Calculated properties

C5H7N3OS2 (P-1) was studied in r2SCAN+rVV10, where its me* (DOS) equals 3.3 mₑ, its effective density of states for electrons at T = 300 K equals 1.5e+20 cm⁻³, its E_CB2 − E_CB1 equals 0.15 eV, its hole effective mass mp* equals 3.4 mₑ, its hole DOS effective mass equals 3.2 mₑ and its effective density of states in the valence band at 300 K equals 1.4e+20 cm⁻³. cubic K4HF3 (Pm-3m, cubic) was studied in r2SCAN meta-GGA, where its average Bader charge of K equals 0.85 e, its average Bader charge of H equals -0.75 e and its average Bader charge of F equals -0.88 e. Within r2SCAN meta-GGA, triclinic CdZn2(PO4)2 (P-1, triclinic) is found to have a cadmium 4d occupation number per atom of 9.9, a barycentre of the filled part of the Cd 4d band referenced to the valence band edge Ev of -6.66 eV, a zinc 3d occupation number per atom of 10, a barycentre of the filled part of the Zn 3d band referenced to the valence band edge Ev of -4.08 eV, a phosphorus 3p occupation number per atom of 1.0 and a barycentre of the filled part of the P 3p band referenced to the valence band edge Ev of -5.29 eV. LaRh4Zn8 (I4/mmm) was studied in r2SCAN meta-GGA, where its hyperbolic bandwidth equals 0.00 eV and its average imaginary part of the interband relative permittivity (800–2500 nm) equals 44. Within r2SCAN+U, monoclinic Ca2NiAtO6 (P2_1/c, monoclinic) is found to have a volume of 12.5 Å³ per atom. Mg4IrZn (I4/mcm) was studied in r2SCAN meta-GGA, where its ⟨V_Bader⟩(Mg) equals 9.3 Å^3, its ⟨V_Bader⟩(Ir) equals 46.2 Å^3 and its ⟨V_Bader⟩(Zn) equals 31.4 Å^3. Within r2SCAN+U+rVV10, monoclinic Tl2VBr4Cl2 (C2/m, monoclinic) is found to have a net magnetization of 0.00 μ_B/atom. tetragonal Co2Ni9Ir (P4/mmm, tetragonal) was studied in r2SCAN meta-GGA, where its cobalt 3d occupation number per atom equals 7.7, its band center ε_3d − EF of occupied Co states equals -3.07 eV, its nickel 3d occupation number per atom equals 8.8, its band center ε_3d − EF of occupied Ni states equals -2.46 eV, its iridium 5d occupation number per atom equals 8.1 and its band center ε_5d − EF of occupied Ir states equals -3.45 eV. Within r2SCAN meta-GGA, monoclinic Ca2MgSbO6 (P2_1/c, monoclinic) is found to have an antimony 5s occupation number per atom of 0.6, a band center ε_5s − EF of occupied Sb states of -7.16 eV, an antimony 5p occupation number per atom of 1.0, a band center ε_5p − EF of occupied Sb states of -4.02 eV, an oxygen 2p occupation number per atom of 5.2 and a band center ε_2p − EF of occupied O states of -1.67 eV. Within r2SCAN meta-GGA, tetragonal YAu4Al8Si (I4/mmm, tetragonal) is found to have a shortest Au–Si distance of 2.42 Å, a shortest Au–Al distance of 2.57 Å and a shortest Y–Si distance of 3.22 Å. monoclinic Ba2CrF6 (P2_1/c, monoclinic) was studied in r2SCAN+U, where its E_above_hull equals 83 meV per atom and its mass density equals 4.65 g/cm³. K2ZnSnTe4 (I-42m) was studied in HSE06 hybrid DFT, where its calculated electronic band gap equals 1.28 eV.